Calculated properties

## gaseous Fe(C5H4Br)2 (C5H4Br has SMILES Brc1ccc[cH-]1), from the crystal with space group P21, 2 formula units per primitive cell
rev-vdW-DF2 results
dipole moment: 2.63 D
lowest harmonic wavenumber: 18 cm-1
mean Fe-C bond length: 2.029 Å

## gaseous Se(NEtMe)2, name: bis(ethylmethylamido)selenium
ωB97M-V without VV10//ωB97X-D3(BJ) results
dipole moment: 1.75 D

## gaseous Ni(CH3CH2O)Cl
ωB97X-D3(BJ) results
dipole moment: 3.14 D

## gaseous Dy2C20Cl2H20, the dimer of Dy(C5H5)2Cl, from the crystal with space group P212121, 4 formula units per primitive cell
rev-vdW-DF2 results
dipole moment: 0.01 D
lowest harmonic wavenumber: 7 cm-1

## gaseous Mo(CO)5(NMe3), name: pentacarbonyl(trimethylamine)molybdenum
ωB97M-V without VV10//ωB97X-D3(BJ) results
dipole moment: 6.10 D

## gaseous Y(hmds)(C10H9)2 (C10H9 has SMILES Cc1cc2cccc[c-]2c1), from the crystal with space group P21/c, Z = 4 per primitive cell, hypothetical packing taken from the Gd analogue
rev-vdW-DF2 results
dipole moment: 1.13 D
mean Y-N bond length: 2.217 Å
mean Y-C bond length: 2.679 Å

## gaseous Zn(C11H11N2)2 (C11H11N2 has SMILES Cc1cc(C)c(-c2ccccn2)[n-]1), derived from the crystal (space group P1̄, 4 formula units per primitive cell)
rev-vdW-DF2 results
dipole moment: 2.84 D
mean Zn-N bond length: 1.999 Å

## gaseous Ta(PH2)I4
ωB97X-D3(BJ) results
dipole moment: 0.74 D

## gaseous LaH(iPr)2, name: hydridodiisopropyllanthanum
ωB97M-V without VV10//ωB97X-D3(BJ) results
dipole moment: 3.21 D

## gaseous Ta(N(CH3)2)4(SiHCl2)
ωB97X-D3(BJ) results
dipole moment: 5.41 D

## gaseous Ti(OMe)3(OSiMe3), name: trimethoxo(trimethylsiloxo)titanium
ωB97M-V without VV10//ωB97X-D3(BJ) results
dipole moment: 1.64 D

## gaseous Ti(OMe)4(NHMe2), name: (dimethylamine)tetramethoxotitanium
ωB97M-V without VV10//ωB97X-D3(BJ) results
dipole moment: 1.77 D